DFT results

Compound, Space group, Case, Theory, Remark, Result
rhombohedral SrBa3S4, "R-3m, rhombohedral", lattice fixed to that of SrPb3S4, HSE06, -, calculated smallest direct gap 2.936 eV
Mg2Zn2S3Se, Pm, -, r2SCAN, -, formation energy -1.28 eV per atom
rhombohedral Sn3Si5, "R3m, rhombohedral", -, HSE06, -, formation energy 0.16 eV per atom
AgNiZn2, P4/mmm, -, HSE03, without LO-TO splitting, highest zone-center phonon frequency 209 cm⁻¹
hexagonal NaTlS2, "P-6m2, hexagonal", -, ωB97X, -, volume 28.2 Å³ per atom
tetragonal WRu2Ni, "P4/mmm, tetragonal", uniaxial strain ε = -2% along [001], r2SCAN, -, volume 13.2 Å³ per atom
hexagonal SrZn2Pd3, "P6/mmm, hexagonal", -, PBEsol, -, formation energy -0.63 eV per atom
1T-TaSe2, -, uniaxial strain ε = +2% along [1-100], LDA, -, "density of states within about 0.2 eV of the Fermi level 0.490 states/eV per atom; mean Fermi velocity 5.663 10⁵ m/s; energy relative to the unstrained cell 3.445 meV/atom; uniaxial stress, positive in tension 2.725 GPa"